{"compound": "C38H32O4Si4", "space_group": "P-1", "method": "r2SCAN+rVV10", "VB1–VB2 splitting [eV]": 0.24}
{"compound": "SbCl5", "space_group": "P63/mmc", "method": "r2SCAN+rVV10", "VB1–VB2 splitting [eV]": 0.00}
{"compound": "Sr3TeSe2", "space_group": "Immm", "method": "r2SCAN+rVV10", "VB1–VB2 splitting [eV]": 0.07}
{"compound": "LiLaZn2H8", "space_group": "P-3", "method": "r2SCAN meta-GGA", "VB1–VB2 splitting [eV]": 0.00}
{"compound": "AuAsS4", "space_group": "P-1", "method": "r2SCAN+rVV10", "VB1–VB2 splitting [eV]": 0.44}
{"compound": "Cs3Er2I9", "space_group": "P63/mmc", "method": "r2SCAN+rVV10", "VB1–VB2 splitting [eV]": 0.00}
{"compound": "tetragonal silver cadmium iodide", "space_group": "I-42m", "method": "r2SCAN+rVV10", "VB1–VB2 splitting [eV]": 0.00}
{"compound": "Ra3CaTa2O9", "space_group": "P-3m1", "method": "r2SCAN meta-GGA", "VB1–VB2 splitting [eV]": 0.00}
{"compound": "Sr2MgSnS5", "space_group": "Cmc21", "method": "r2SCAN meta-GGA", "VB1–VB2 splitting [eV]": 0.00}
{"compound": "Sr2InRhO5", "space_group": "Cmc21", "method": "r2SCAN meta-GGA", "VB1–VB2 splitting [eV]": 0.00}
{"compound": "La2Ti3O9", "space_group": "P21", "method": "r2SCAN meta-GGA", "VB1–VB2 splitting [eV]": 0.00}
{"compound": "K2PdAs2", "space_group": "Cmcm", "method": "r2SCAN+rVV10", "VB1–VB2 splitting [eV]": 0.54}